At the WC level, the (0001) surface of Rh2O3 (R-3c) (9.3 Å film) shows a calculated band gap of 0.4 eV. Experiment gives bulk Rh2O3 (I, R-3c) a band gap of 1.4 eV. According to GGA-PBEsol, Al2Ga4Sb3N3 (Pm) has a mean distance from Sb to its 4 nearest neighbours of 2.980 Å. According to GGA-PBEsol, KCsSe (F-43m) has a lowest optical phonon at the zone centre (negative if imaginary) of 85.14 cm⁻¹, a mean electronic relative permittivity of 3.535, a long-wavelength refractive index (mean over directions) of 1.880 and a birefringence (extraordinary less ordinary index) of 0.000. According to HSE, the (0001) corundum-type diindium trioxide surface (R-3c) (9.7 Å film) has a calculated smallest direct gap of 2.849 eV. In experiments on bulk In2O3 (cubic, Ia-3), the band gap is 2.8 eV. According to GGA-PBE, a neutral H interstitial defect in ordered Sn0.2Si0.8C (P3m1) (40-atom cell, from the pure elements) has a defect formation energy of 1.9 eV. According to GGA-PBEsol, ordered In0.6Ga0.4P0.4As0.6 (R3m) has a bulk modulus of 64 GPa. At the GGA-PBEsol level, the (001) FeRbS2 surface (C2/c) (4.8 Å film) shows a surface energy of 0.6 J/m2. According to PET-OMAD-S (machine-learned potential), ScSbGa2YN5 (Imm2) (remark: doubtful: the cell and its end members may not have kept one structure) has an energy of mixing from Sc2Ga2YN5 and Sb2Ga2YN5 in the I-4m2 structure of -0.972 meV/atom. According to GGA-PBE, cubic diamond (carbon) has a lattice constant a of 3.572 Å, a density of 3.502 g/cm³, a mean distance to the nearest neighbour of 1.547 Å and a shortest distance between two atoms other than H of 1.547 Å. Experimentally, it has a = 3.567 Å (diamond, 300 K) and a density of 3.516 g/cm³ (diamond, 293 K, X-ray). At the SevenNet-0 (machine-learned potential) level, a neutral Li antisite on the Si site in dilithium metasilicate (Cmc2_1) (48-atom cell, from the pure elements) shows a defect formation energy of 7.7 eV. According to PBE+D3, the (001) aluminium orthophosphate surface (P2_1) (13.5 Å film) (remark: doubtful: it includes the strain energy of another functional's geometry) has a surface energy of 1.0 J/m2. According to optB88-vdW, the (110) surface of zinc-blende SnC (F-43m) (9.0 Å film, hydrogen-capped) has an electron affinity of 3.1 eV. According to LDA, a neutral H interstitial defect in cubic gallium mononitride (32-atom cell) has a calculated widest gap near the Fermi level of 1.786 eV and a calculated gap between filled and empty levels of 0.000 eV. In experiments on undoped GaN (zincblende, F-43m), the band gap is 3.23 eV (direct, modulated photoreflectance). According to GGA-PBEsol, the (11-20) ordered In0.8Al0.2As0.4Sb0.6 surface (R3m) (9.0 Å film) has an ionization energy of 4.8 eV. According to GGA-PBEsol, the (111) Al3Ir surface (Pm-3m) (6.7 Å film) has a work function of 4.5 eV. According to GGA-PBE, the (10-10) Zr2HfCN2 surface (P-3m1) (8.4 Å film) has a work function of 3.7 eV. At the HSE06@PBE level, ZrSSe (P3m1) shows a calculated widest gap near the Fermi level of 1.366 eV and a calculated gap between filled and empty levels of 1.366 eV. In experiments on ZrSSe (P-3m1), the band gap is 1.46 eV (single crystal, n-type, approximate). According to GGA-PBEsol, a neutral Ta vacancy in B-ditantalum pentoxide (C2/c) (28-atom cell) has a net spin moment of the cell of 1 μB and a largest spin moment on one atom of 0.348 μB. According to r²SCAN, the (010) ordered CuCl0.5Br0.5 surface (Pmc2_1) (19.9 Å film) has a calculated band gap of 1.2 eV. At the LDA level, the (110) PbInTe2 surface (P4/mmm) (9.5 Å film) (remark: doubtful) shows a density of states within about 0.2 eV of the Fermi level of 0.340 states/eV per atom. At the SCAN level, a neutral Cu interstitial defect in B2Te5 (I4/m) (28-atom cell, Te-rich) (remark: doubtful: it includes the strain energy of another functional's geometry) shows a defect formation energy of 0.9 eV. At the HSE06@PBE level, a nanosheet of alpha-anhydrous magnesium chloride (2 layers) shows an electron affinity of 1.9 eV. According to MACE-MPA-0 (machine-learned potential), the (11-20) ordered AlP0.75As0.25 surface (R3m) (5.9 Å film) has a surface energy of 0.8 J/m2. According to LDA+SOC, W2VNbS7Se (Pm) (remark: doubtful: it includes the strain energy of another functional's geometry) has an energy of formation of -1.0 eV/atom.